{"formula": "Ag2RuO2F4", "sg": "C2/m", "xc": "r2SCAN+rVV10", "elastic constant (C44) [GPa]": 2.1, "elastic constant (C55) [GPa]": 4.7, "elastic constant (C66) [GPa]": 11.8, "elastic constant (C15) [GPa]": 0.0, "elastic constant (C25) [GPa]": -3.4, "elastic constant (C35) [GPa]": -2.3}
{"formula": "BaAgCr2O8", "sg": "No. 2", "xc": "DFT (r2SCAN)", "elastic constant (C44) [GPa]": 29.4, "elastic constant (C55) [GPa]": 19.8, "elastic constant (C66) [GPa]": 31.0, "elastic constant (C14) [GPa]": 6.3, "elastic constant (C15) [GPa]": 1.3, "elastic constant (C16) [GPa]": 5.5}
{"formula": "Zr2IrZn", "sg": "No. 11", "xc": "DFT (r2SCAN)", "elastic constant (C44) [GPa]": 75.8, "elastic constant (C55) [GPa]": 40.9, "elastic constant (C66) [GPa]": 82.3, "elastic constant (C15) [GPa]": -19.4, "elastic constant (C25) [GPa]": 0.0, "elastic constant (C35) [GPa]": 3.1}
{"formula": "C10H6BrNO2", "sg": "P-1", "xc": "r2SCAN+rVV10", "elastic constant (C44) [GPa]": 12.4, "elastic constant (C55) [GPa]": 4.2, "elastic constant (C66) [GPa]": 5.9, "elastic constant (C14) [GPa]": 2.1, "elastic constant (C15) [GPa]": -0.1, "elastic constant (C16) [GPa]": 0.8}